Simulation summary

Formula, Symmetry, System, Functional, WF [eV]
In4 Mg1 Ni2, R-3m, "(10-11) slab, 7.4 Å thin film", HSE12s, 4.01